Compound; Space group; Case; Theory; Result
SrSnP2O8; C2/c, no. 15; point defect Cl_{O}, Wyckoff position 8f (0.05, 0.28, 0.1), at the chemical potential limit most favorable to the defect; r2SCAN with HSE06 band edges; "formation energy (charge +1, Fermi level at VBM) -1.98 eV; formation energy (charge 0, Fermi level at VBM) 2.61 eV; formation energy (charge -1, Fermi level at VBM) 6.69 eV"
(111)-oriented GaMn3N surface; Pm-3m, no. 221; top layer half a layer of N, then Mn3Ga; r2SCAN; vacuum work function 4.72 eV
SnAg2BaSeS3; P1, no. 1; point defect F_{Se}, growth conditions giving the lowest defect formation energy; r2SCAN+rVV10 with HSE06 band edges; formation energy with the Fermi level at midgap 1.63 eV
Ga2Cu2SeS3; C2, no. 5; point defect Vac_{Se}, growth conditions giving the lowest defect formation energy; r2SCAN with HSE06 band edges; "formation energy (charge +2, Fermi level at VBM) 1.36 eV; formation energy (charge +1, Fermi level at VBM) 2.52 eV; formation energy (charge 0, Fermi level at VBM) 1.78 eV; formation energy (charge -1, Fermi level at VBM) 3.31 eV; formation energy (charge -2, Fermi level at VBM) 5.01 eV"